First-principles data

## Sr3AlSi3 (C2/m, monoclinic)
DFT-r2SCAN results
mean Bader charge (Sr): 1.30 e
mean Bader charge (Al): 1.27 e
mean Bader charge (Si): -1.72 e

## Cs2ReI4Cl2 (C2/m, monoclinic)
DFT-HSE06 results
calculated least direct gap: 2.36 eV

## Sr3Ir2Ga4 (C2/m, monoclinic)
DFT-r2SCAN results
mean Bader charge (Sr): 1.35 e
mean Bader charge (Ir): -1.44 e
mean Bader charge (Ga): -0.30 e

## CaYPtSi3 (Imm2)
DFT-r2SCAN results
states at the Fermi level: 0.50 per eV per atom

## Hf5ZrN6 (C2/m)
DFT-r2SCAN results
formation energy: -1.9 eV/atom

## Ca2Au3Zn4Al (P-4m2, tetragonal)
DFT-r2SCAN results
calculated band gap: 0.0 eV

## NpF5 (I4/m)
r2SCAN+rVV10 results
energy above hull: 22 meV/atom
cohesive energy: 5.13 eV/atom
density: 6.16 g/cm³

## HfAgZn11 (C2/m)
DFT-r2SCAN results
electrons per atom (filled shells, Hf 5d): 3.9
band centre from the Fermi level (filled shells, Hf 5d): -1.99 eV
electrons per atom (filled shells, Ag 4d): 9.8
band centre from the Fermi level (filled shells, Ag 4d): -5.93 eV
electrons per atom (filled shells, Zn 3d): 10
band centre from the Fermi level (filled shells, Zn 3d): -7.87 eV